Calculated properties

hydroxyl-terminated wurtzite ZnO(0001) with bridging OH at a surface density of 5.6 nm⁻², surface O atom (bonded to 2 H and Zn; donating an H bond to F, donating an H bond to O; 0.6 Å above the adsorbate-free surface's top heavy atom) beside reacted ClF3 (split into ClF2 (on O and Zn) and F (on Zn)), coverage 0.92 × 10¹⁴ cm⁻² / r²SCAN+rVV10 (remark: the slab has an unscreened polarization field; other products may be lower) / O-H bond length (min): 0.97 angstrom / longest O–H bond length: 1.00 angstrom / bond distance R(O–Zn): 2.04 angstrom / hydrogen-bond distance from the donated H to the F acceptor: 1.75 angstrom / hydrogen-bond distance from the donated H to the O acceptor: 1.64 angstrom